non-resonant production of the fragment ion pair Zn⁺ + NH2⁻ by electron impact on gaseous Zn(NH2); r2SCAN-D4//ωB97X-D3(BJ) (remark: not checked against measurements); reaction threshold energy from thermochemistry at 0 K 10.02 eV
the gas-phase dissociative ionization e⁻ + NiO(OH) → Ni(OH)⁺ + O + 2 e⁻; PBE0-D3(BJ)//ωB97X-D3(BJ) (remark: not checked against measurements); reaction threshold energy from thermochemistry at 0 K 12.15 eV
reaction HfCl3I(g) + e⁻ → HfCl2I⁻(g) + Cl(g); r2SCAN-D4//ωB97X-D3(BJ) (remark: not checked against measurements); reaction threshold energy from thermochemistry at 0 K 4.10 eV
non-resonant production of the Au⁺/F⁻ ion pair by electron impact on gaseous AuF; PBE0-D3(BJ)//ωB97X-D3(BJ) (remark: not checked against measurements); reaction threshold energy from thermochemistry at 0 K 8.95 eV
the gas-phase dissociative electron attachment e⁻ + GaMe(hfac) → Ga(hfac) + CH3⁻, hfac: hexafluoroacetylacetonato; PBE0-D3(BJ)//ωB97X-D3(BJ) (remark: not checked against measurements); reaction threshold energy from thermochemistry at 0 K 1.53 eV
the gas-phase ion-pair formation e⁻ + Zn(CH2Ph)Cl → Zn(CH2Ph)⁺ + Cl⁻ + e⁻; PBE0-D3(BJ)//ωB97X-D3(BJ) (remark: not checked against measurements); reaction threshold energy from thermochemistry at 0 K 7.64 eV
SnCl(NH2)2⁻ + NH2 channel of dissociative attachment to SnCl(NH2)3 in the gas phase; ωB97M-V//ωB97X-D3(BJ) (remark: not checked against measurements); reaction threshold energy from thermochemistry at 0 K 0.32 eV
formation of BBr2⁻ and neutral BBr2 by electron attachment to gas-phase B2Br4, parent molecule: diboron tetrabromide; PBE0-D3(BJ)//ωB97X-D3(BJ) (remark: not checked against measurements); reaction threshold energy from thermochemistry at 0 K 2.76 eV
gas-phase dissociative ionization e⁻ + SiH3(iPr) → SiH2(iPr)⁺ + H + 2 e⁻; PBE0-D3(BJ)//ωB97X-D3(BJ) (remark: not checked against measurements); reaction threshold energy from thermochemistry at 0 K 10.69 eV
gas-phase dissociative electron attachment e⁻ + WCp2H → WCp2⁻ + H; PBE0-D3(BJ)//ωB97X-D3(BJ) (remark: not checked against measurements); reaction threshold energy from thermochemistry at 0 K 2.64 eV
gas-phase DI process e⁻ + Re(OH)4 → 2e⁻ + Re(OH)3⁺ + OH; CCSD(T)//ωB97X-D3(BJ) (remark: not checked against measurements; a ground state's spin is unsure); reaction threshold energy from thermochemistry at 0 K 11.04 eV
gas-phase dissociative electron attachment e⁻ + Pt(MeCp)Me → PtMe⁻ + MeCp; r2SCAN-D4//ωB97X-D3(BJ) (remark: not checked against measurements; a ground state's spin is unsure); reaction threshold energy from thermochemistry at 0 K 0.96 eV
dissociative electron ionisation of an isolated GeCl2(OH) molecule into GeCl(OH)⁺, atomic chlorine and 2 outgoing electrons; PBE0-D3(BJ)//ωB97X-D3(BJ) (remark: not checked against measurements); reaction threshold energy from thermochemistry at 0 K 11.81 eV
electron-impact polar dissociation of As(SiH3) gas to As⁻ + SiH3⁺; ωB97M-V//ωB97X-D3(BJ) (remark: not checked against measurements); reaction threshold energy from thermochemistry at 0 K 9.66 eV
the gas-phase dissociative ionization e⁻ + Si(SiH3) → Si + SiH3⁺ + 2 e⁻; ωB97M-V//ωB97X-D3(BJ) (remark: not checked against measurements); reaction threshold energy from thermochemistry at 0 K 10.51 eV
gas-phase ion-pair formation e⁻ + SbCl2(OMe) → SbCl(OMe)⁺ + Cl⁻ + e⁻; r2SCAN-D4//ωB97X-D3(BJ) (remark: not checked against measurements); reaction threshold energy from thermochemistry at 0 K 7.60 eV